DFT results

Formula, Space group, System, Functional, Result
ZrAuGa, No. 62, "(110)-oriented surface, 3.4 Å thin film", HSEsol+SOC, work function 4.08 eV
Sn₃Ge₈Si, No. 25, "P substituting for Sn (next to 2 Si and 2 Sn), 1 of 12 replaced", r2SCAN, lattice constant a 4.124 Å; lattice constant b 4.161 Å; lattice constant c 17.64 Å; mean distance from the doped site to its 4 nearest neighbours 2.494 Å; change in volume per atom -1.052 %